formula & case & functional & remark & segregation energy at the most stable site, relative to an interstitial site in bulk Ru (negative = favorable segregation) [eV] \\
\hline
O at the (21-31) twin boundary in hcp Ru & one solute atom per 0.93 nm² & r2SCAN & this method missed its lab check & -2.07 \\